Computed values

WMo [Ama2], +3.6% biaxial strain in the (010) plane, other dimensions held / optB88-vdW / density of states within about 0.2 eV of the Fermi energy 0.520 states/eV per atom
cubic CsCdCl3 [Pm-3m], +3% biaxial strain in the (001) plane / PBEsol / energy relative to the unstrained structure 9.468 meV per atom / average in-plane stress (σ_xx + σ_yy)/2 (tensile > 0) 1.805 GPa
RuPbO3 [Pm-3m, no. 221] / PBEsol / net magnetic moment μ 0.24 μB/atom
ZnSnS2 [R3m, no. 160], -2.4% (0001) biaxial strain / rev-vdW-DF2 / theoretical electronic band gap 1.03 eV
ScYTe2 [R-3m, no. 166] / SevenNet-0 (machine-learned potential) / min. optical phonon freq. at Γ (imag. as negative) 92.92 1/cm
rubidium tin tribromide [Pm-3m, no. 221], -1% (111) biaxial strain / PBE+D3(BJ)+SOC (remark: doubtful: the gap is so narrow that the bands may be inverted) / effective mass of electrons 0.06 m0
GaY4N5 [R3m, no. 160] / PET-MAD-S 1.6 (machine-learned potential) / formation energy per atom -1.39 eV atom⁻¹
ZrScInC [P-6m2], -3% biaxial strain in the (10-10) plane / PBE / density of states within about 0.2 eV of the Fermi energy 0.587 states/eV per atom